Simulation summary

AlN (under uniaxial strain of +2% in the [0001] direction, other dimensions fixed) was studied in PBEsol, where its energy relative to the unstrained cell equals 4.578 meV/atom and its uniaxial stress, positive in tension equals 7.134 GPa. Within PET-OMAD-S (machine-learned potential), γ-MoC (P-6m2) (+2% biaxial strain in the (10-10) plane) is found to have an energy relative to the unstrained cell of 17.36 meV/atom and a mean in-plane stress, positive in tension of 13.33 GPa. normal spinel MgAl2O4 (biaxially strained by -3% in the (110) plane, cell otherwise fixed) was studied in rigid-ion Morse (force field), where its energy relative to the unstrained cell equals 27.48 meV/atom and its mean in-plane stress, positive in tension equals -16.62 GPa. NaIn2GaI4 (P2/m) (+1.5% uniaxial strain along [001]) was studied in TM (remark: doubtful: the differences between the cells may be largely numerical noise or rounding), where its energy relative to the unstrained cell equals 0.211 meV/atom and its uniaxial stress, positive in tension equals 0.154 GPa. WSi (P4/nmm) (+1% uniaxial strain along [100]) was studied in PET-OMAD-S (machine-learned potential), where its energy relative to the unstrained cell equals 0.876 meV/atom and its uniaxial stress, positive in tension equals 2.033 GPa. Within PET-OMAD-S+D3(BJ) (machine-learned potential), rhombohedral CaAl2S4 (R-3m, No. 166) ([1-100]–[0001] shear strain: +4.5%) is found to have an energy relative to the unstrained cell of 1.953 meV/atom and a shear stress of 0.673 GPa. Within PBEsol, tetragonal AgCd2InS4 (I-42m, No. 121) (biaxially strained by -4.5% in the (001) plane, cell otherwise fixed) is found to have an energy relative to the unstrained cell of 44.96 meV/atom and a mean in-plane stress, positive in tension of -7.294 GPa. Within rev-vdW-DF2, GaBP2 (R3m) (+3% uniaxial strain along [1-100]) is found to have an energy relative to the unstrained cell of 7.809 meV/atom and a uniaxial stress, positive in tension of 5.130 GPa.